Calculated properties

r2SCAN predicts that AuMg3Sc4 (P4/mmm) has a free-carrier plasma energy without interband screening of 3.55 eV, a lowest bare plasma energy over all polarisations of 3.16 eV, an energy of the lowest-lying plasmon of 12.02 eV, a −ε′/ε″ (633 nm) of 0.19, a solar absorptance αs (opaque) of 43 % and a VLT (10 nm film) of 31 %.